DFT results

Ra2HgGe [Fm-3m] was studied in HSE06, where its computed band gap equals 0.10 eV.

Zr₂TiB₆ [P6/mmm] was studied in r²SCAN, where its volume equals 9.7 Å³ per atom.

Y3Co4 [Cmcm] was studied in PBE, where its largest atomic moment equals 1.49 μB, its magnetisation equals 0.00 T, its size of the spin polarisation at Fermi level equals 0.0 % and its lead of parallel spins over the best other order equals -2 meV per magnetic atom.

Within r²SCAN, RbKCu2F6 [I422] is found to have a volume of 13.7 Å³ per atom.